First-principles data

* dangling O bond (O bonded to only one Hf) near the amorphous HfO2/single-layer WSe2 interface, 1.3 Å into the a-HfO2 from interface 1: HSE06+D3(BJ) (remark: one site in one model; shallow levels aren't counted) stable charge with the Fermi level at the VBM of monolayer WSe2 1 e, stable charge with the Fermi level at the CBM of monolayer WSe2 -1 e